tetragonal Hg1 S4 Sn1 Zn2 (I-42m) | DFT-r2SCAN | volume 24 Å³ per atom
orthorhombic Ce1 Ni1 (Cmcm) | OFR2 | volume 19 Å³ per atom
Cs2Rb2TeSe (C2/c), Imm2 order | MACE-MPA-0+D3(BJ) (machine-learned potential) | volume 49 Å³ per atom
tetragonal Ba8 C10 La1 Y1 (P4) | DFT-r2SCAN | volume 24 Å³ per atom